| formula | space group | case | method | remark | result | expt. |
|---|---|---|---|---|---|---|
| tetragonal PdCuAl2 | P4/mmm, tetragonal | - | r2SCAN | - | lattice constant a 4.249 Å; lattice constant c 3.015 Å | - |
| tetragonal Mn2CoNi5 | P4/mmm, tetragonal | point defect Ag_Mn (next to 12 Ni), site fraction 1/8 | r2SCAN | - | lattice constant a 3.602 Å; lattice constant c 7.043 Å; mean distance from the doped site to its 12 nearest neighbours 2.567 Å; change in volume per atom 1.185 % | - |
| hexagonal Zr9Mo4O3 | P63/mmc, hexagonal | point defect N_O, site fraction 1/6 | r2SCAN | - | lattice constant a 8.658 Å; lattice constant c 8.493 Å; mean distance from the doped site to its 6 nearest neighbours 2.268 Å; change in volume per atom 0.091 % | - |
| monoclinic LaTaO4 | P21/c | Pb substituting for Ta, 25% Pb | HSE06 | - | lattice constant a 7.748 Å; lattice constant b 5.640 Å; lattice constant c 7.834 Å; mean distance from the doped site to its 6 nearest neighbours 2.153 Å; change in volume per atom 2.743 % | - |
| rhombohedral UAu2Sn | R-3m, rhombohedral | point defect Al_Sn, site fraction 1/8 | PBEsol | - | lattice constant a 4.899 Å; lattice constant c 11.97 Å; mean distance from the doped site to its 8 nearest neighbours 2.827 Å; change in volume per atom -0.848 % | - |
| AgAlSnSe4 | Imma | - | r2SCAN | - | lattice constant a 7.698 Å; lattice constant b 7.950 Å; lattice constant c 11.02 Å; density 5.609 g/cm³; mean distance to the nearest neighbour 2.602 Å; mean distance from Ag to its 4 nearest neighbours 2.597 Å | - |
| ZrTiSe4 | P2/m | Ta substituting for Zr, 1 in 4 | r2SCAN+D3(BJ) | - | lattice constant a 6.108 Å; lattice constant b 3.631 Å; lattice constant c 6.286 Å; mean distance from the doped site to its 6 nearest neighbours 2.579 Å; change in volume per atom -1.864 % | - |
| ZnGePAs | Cc | Te substituting for P, 1 in 8 | r2SCAN | - | lattice constant a 7.949 Å; lattice constant b 7.942 Å; lattice constant c 6.820 Å; mean distance from the doped site to its 4 nearest neighbours 2.661 Å; change in volume per atom 3.529 % | - |
| tetragonal Pt3Cu4 | I4/mmm, tetragonal | - | r2SCAN | - | lattice constant a 2.749 Å; lattice constant c 24.35 Å; density 15.15 g/cm³; mean distance to the nearest neighbour 2.542 Å; shortest distance between two atoms 2.483 Å | - |
| tetragonal Cs4RbCuO2Se | P4/mmm, tetragonal | point defect N_O, site fraction 1/8 | r2SCAN | - | lattice constant a 5.905 Å; lattice constant c 9.144 Å; mean distance from the doped site to its nearest neighbour 1.734 Å; change in volume per atom 0.742 % | - |
| triclinic MgHfZn11 | P-1, triclinic | point defect Ag_Zn (site 5 of 7), site fraction 1/22 | r2SCAN | - | lattice constant a 5.273 Å; lattice constant b 6.584 Å; lattice constant c 6.694 Å; mean distance from the doped site to its 12 nearest neighbours 2.795 Å; change in volume per atom 1.091 % | - |
| tetragonal MgSc2Au | P4/mmm, tetragonal | point defect Ag_Mg, site fraction 1/8 | r2SCAN | - | lattice constant a 4.788 Å; lattice constant c 3.539 Å; mean distance from the doped site to its 14 nearest neighbours 3.180 Å; change in volume per atom -0.317 % | - |
| tetragonal Rb2CuF5 | P4/mmm, tetragonal | - | r2SCAN | - | lattice constant a 6.168 Å; lattice constant c 3.838 Å | - |
| tetragonal BaTiN2 | P4/nmm, tetragonal | - | r2SCAN | - | lattice constant a 3.985 Å; lattice constant c 8.040 Å | - |
| cubic CaAg4Sb | F-43m, cubic | - | r2SCAN | - | lattice constant a 7.959 Å; density 7.817 g/cm³; mean distance to the nearest neighbour 2.968 Å; mean distance from Sb to its 16 nearest neighbours 3.337 Å | - |
| W2Mo3Se10 | - | point defect S_Se (site 2 of 5) in a sheet, site fraction 1/20 | HSE06 | - | lattice constant a 3.278 Å; lattice constant b 28.38 Å; height between the outermost atoms 3.380 Å; mean distance from the doped site to its 3 nearest neighbours 2.391 Å; change in area per atom -0.421 % | - |
| orthorhombic Pd2In | Pnma, orthorhombic | - | r2SCAN | - | lattice constant a 5.654 Å; lattice constant b 4.238 Å; lattice constant c 8.273 Å | - |
| orthorhombic BaMgSi | Pnma, orthorhombic | - | r2SCAN | - | lattice constant a 8.223 Å; lattice constant b 4.791 Å; density 3.781 g/cm³; mean distance to the nearest neighbour 3.015 Å; mean distance from Si to its 4 nearest neighbours 2.897 Å | BaMgSi (anti-PbFCl type, P4/nmm): density 3.76 g/cm³ (from cell volume, X-ray) |
| MgNb2Ir2 | P4/mbm | Hf substituting for Nb, 1 in 12 | r2SCAN | - | lattice constant a 7.610 Å; lattice constant c 3.001 Å; mean distance from the doped site to its 12 nearest neighbours 2.943 Å; change in volume per atom 0.435 % | - |
| Mg3Sc9O2 | P-3m1 | Ni substituting for Mg (site 1 of 2), 1 in 6 | r2SCAN | - | lattice constant a 6.357 Å; lattice constant c 7.755 Å; mean distance from the doped site to its 12 nearest neighbours 3.097 Å; change in volume per atom -2.341 % | - |
| monoclinic Ba2AgIn2 | C2/m, monoclinic | point defect Tl_In (3-fold site), site fraction 1/12 | r2SCAN | - | lattice constant a 12.91 Å; lattice constant b 5.295 Å; lattice constant c 10.33 Å; mean distance from the doped site to its 3 nearest neighbours 3.010 Å; change in volume per atom 0.217 % | - |
| rhombohedral Ba3MoO6 | R-3, rhombohedral | point defect S_O (site 1 of 2), site fraction 1/24 | HSE06 | - | lattice constant a 10.33 Å; lattice constant c 12.14 Å; mean distance from the doped site to its nearest neighbour 2.604 Å; change in volume per atom 2.407 % | - |
| Hf3Ta2NbC6 | Pmm2 | N substituting for C (site 2 of 6), 16.7% N | r2SCAN | - | lattice constant a 3.207 Å; lattice constant b 4.533 Å; lattice constant c 9.611 Å; mean distance from the doped site to its 6 nearest neighbours 2.267 Å; change in volume per atom -0.894 % | - |
| tetragonal Pt2Cu3 | P42/m, tetragonal | point defect Ga_Pt, site fraction 1/12 | r2SCAN | - | lattice constant a 5.860 Å; lattice constant c 3.804 Å; mean distance from the doped site to its 12 nearest neighbours 2.663 Å; change in volume per atom -0.273 % | - |
| monoclinic Zr2FeSi2 | C2/m, monoclinic | - | r2SCAN | - | lattice constant a 9.866 Å; lattice constant b 3.902 Å; lattice constant c 9.465 Å | - |
| rhombohedral Sr3Bi2 | R-3, rhombohedral | - | r2SCAN | - | lattice constant a 9.934 Å; lattice constant c 21.31 Å | - |
| monoclinic Ca3HfZr2N6 | C2/m, monoclinic | point defect S_N (next to 3 Ca, 2 Hf and 1 Zr), site fraction 1/18 | r2SCAN | - | lattice constant a 14.82 Å; lattice constant b 3.328 Å; lattice constant c 6.828 Å; mean distance from the doped site to its 6 nearest neighbours 2.554 Å; change in volume per atom 2.638 % | - |
| cinnabar-type HgO | - | point defect Be_Hg, 8.33% Be doping | r2SCAN+rVV10 | - | lattice constant a 3.479 Å; lattice constant c 8.622 Å; mean distance from the doped site to its 2 nearest neighbours 1.620 Å; change in volume per atom -3.660 % | - |
| β-CoGa | - | point defect Sn_Co, site fraction 1/16 | r2SCAN | - | lattice constant a 2.900 Å; mean distance from the doped site to its 8 nearest neighbours 2.702 Å; change in volume per atom 6.039 % | - |
| Ba2SrRuO6 | I4/m | - | r2SCAN | not the ground state | lattice constant a 5.977 Å; lattice constant c 8.686 Å | - |
| tetragonal SrLaTi2O6 | I-42m, tetragonal | - | r2SCAN | - | lattice constant a 5.520 Å; lattice constant c 7.906 Å | - |
| Rb2NbSeCl5 | I4mm | - | r2SCAN | - | lattice constant a 7.139 Å; lattice constant c 10.31 Å | - |